We ran DFT (r2SCAN) on ZnInPS in R3m (on the lattice of ZnGaPS) and found that its static dielectric constant κ is 9.5. When tetragonal TiZrIn in I4mm, tetragonal is calculated with hybrid DFT (HSE06), the volume per atom is 20.5 Å³/atom. When orthorhombic K<sub>2</sub>CuCl in Cmcm, orthorhombic (keeping the K<sub>2</sub>CuBr lattice) is calculated with DFT (r2SCAN), the calculated VBM–CBM gap is 0.00 eV. When cubic VPt<sub>3</sub> in Pm-3m, cubic (under uniaxial strain of +1% in the [111] direction) is calculated with PBEsol+DMFT, the largest screened d-shell local moment in the paramagnetic phase is 1.365 Bohr magnetons, the maximum equal-time d-shell moment is 2.224 Bohr magnetons and the mass enhancement factor is 2.092.